rev-vdW-DF2 run on BH3/Mo(321) adsorption system (remark: this method missed its lab check on binding energies) finished: G_ads (harmonic), 10 Pa, 200 °C = -1.74 eV, G_ads (harmonic), 10 Pa, 300 °C = -1.50 eV, G_ads (harmonic), 10 Pa, 400 °C = -1.26 eV
detailed balance with unit sticking on optB88-vdW//rev-vdW-DF2 run on AlCp adsorbed on Al-terminated Al3Ti(110) (remark: the same calculation in rev-vdW-DF2 missed its lab check on binding energies) finished: log10 k_des (s⁻¹) at 200 °C = -2.8, log10 k_des (s⁻¹) at 300 °C = 0.4, log10 k_des (s⁻¹) at 400 °C = 2.7
ωB97M-V//ωB97X-D3(BJ) run on gaseous CBrI3, name: bromotriiodomethane finished: vertical IP = 9.15 eV
rev-vdW-DF2 run on clean (-111) surface of monoclinic HfO2, ordered monolayer of the sulfonic acid C4H10O3S (R-SO3H → RSO3* + H*, R = butyl, H* on a surface anion), 1-molecule cell, 2.29 molecules/nm² (remark: this kind of calculation missed its lab check) finished: monolayer thickness (top atom of the uncoated surface to top atom of the molecules, excluding H) = 4.0 Å